DFT results

## Y₃NiPt₂Pb₃ in No. 189
DFT-r2SCAN results
EFG V_zz (Pt): 22.4 ×10²¹ V/m²
EFG asymmetry parameter η at the Pt site: 0.00

## Sc₃IrGa₅ in No. 38
DFT-r2SCAN results
EFG V_zz (Ir): 3.48 ×10²¹ V/m²
EFG asymmetry parameter η at the Ir site: 0.05
magnitude of e²qQ/h at the Ir site: 68.7 MHz
frequency of the uppermost Ir NQR line: 34.4 MHz

## Fe₆Ni₅Ga in No. 71
r2SCAN + SOC results
anisotropy constant K: 0.41 MJ/m³
magnetic anisotropy energy (MAE): 0.032 meV per magnetic atom
magnetocrystalline anisotropy field μ₀H_A: 0.61 T
magnetic hardness parameter: 0.42
upper limit of the energy product: 529 kJ/m³

## TaSe4Cl6 in P-1
r2SCAN+rVV10 shifted to the HSE06 gap results
refractive index at 589 nm for light polarized at 27° to a: 1.94
n (λ = 589 nm, E at 27° to b): 2.49
principal refractive index at 589 nm (axis inclined 52° to c): 2.66

## NiMnTeS in No. 160
r2SCAN+rVV10 results
root-mean-square displacement of Ni along one axis at 0 K: 0.045 Å
root-mean-square displacement of Mn along one axis at 0 K: 0.051 Å
root-mean-square displacement of Te along one axis at 0 K: 0.040 Å
root-mean-square displacement of S along one axis at 0 K: 0.055 Å

## HfCu2Au in Pmmn
DFT-r2SCAN results
EFG V_zz (Au): 10.1 ×10²¹ V/m²
EFG asymmetry parameter η at the Au site: 0.44
magnitude of e²qQ/h at the Au site: 134 MHz
frequency of the uppermost Au NQR line: 69.1 MHz

## Ni2Ir in Cmcm
DFT-r2SCAN results
minimum unscreened plasma energy over polarizations: 3.92 eV
position of the lowest plasmon resonance: 22.94 eV

## AlTe in No. 194, hole carriers
r2SCAN + SOC results
remark: The undoped crystal's own electrons and holes change the coefficient by 10 μV/K or more up to 10¹⁸ per cm³ at 900 K, and the second set's often at heavier doping and lower temperature too. Those values hang on the gap, and on giving electrons and holes the same relaxation time. r2SCAN usually makes a gap too narrow. HSE06 gives these bands a gap of 1.38 eV
peak τ-scaled power factor σS²/τ at 600 K: 12 ×10¹⁰ W/(m K² s)